DFT results

r²SCAN-D4//ωB97X-D3(BJ) run on gas-phase ion-pair formation e⁻ + TaF4(OiPr) → TaF3(OiPr)⁺ + F⁻ + e⁻ (remark: not checked against measurements) finished: thermodynamic energy threshold E_thr at 0 K = 9.17 eV
CCSD(T)//ωB97X-D3(BJ) run on dissociative electron attachment to gas-phase GeOI yielding O⁻ and GeI (remark: not checked against measurements) finished: thermodynamic energy threshold E_thr at 0 K = 2.82 eV
B2GP-PLYP-D3(BJ)//ωB97X-D3(BJ) run on gas-phase dissociative electron attachment e⁻ + GeCl2(NEtMe) → GeCl2⁻ + NEtMe (remark: not checked against measurements) finished: thermodynamic energy threshold E_thr at 0 K = -0.13 eV
ωB97M-V//ωB97X-D3(BJ) run on gas-phase ion-pair formation e⁻ + SnMe(NH2)2 → SnMe(NH2)⁺ + NH2⁻ + e⁻ (remark: not checked against measurements) finished: thermodynamic energy threshold E_thr at 0 K = 8.94 eV
ωB97M-V//ωB97X-D3(BJ) run on gas-phase dissociative ionization e⁻ + tBuNH2 → tBu + NH2⁺ + 2 e⁻, parent molecule: tert-butylamine finished: thermodynamic energy threshold E_thr at 0 K = 14.70 eV
PBE0-D3(BJ)//ωB97X-D3(BJ) run on the gas-phase ion-pair formation e⁻ + BOF → BO⁺ + F⁻ + e⁻ (remark: not checked against measurements) finished: thermodynamic energy threshold E_thr at 0 K = 16.81 eV
PBE0-D3(BJ)//ωB97X-D3(BJ) run on the gas-phase dissociative ionization e⁻ + AsCl2(NEt2) → AsCl(NEt2) + Cl⁺ + 2 e⁻ (remark: not checked against measurements) finished: thermodynamic energy threshold E_thr at 0 K = 16.28 eV
ωB97M-V//ωB97X-D3(BJ) run on reaction Sb(SiH3)2(g) + e⁻ → Sb(SiH3)⁻(g) + SiH3(g) (remark: not checked against measurements) finished: thermodynamic energy threshold E_thr at 0 K = 0.73 eV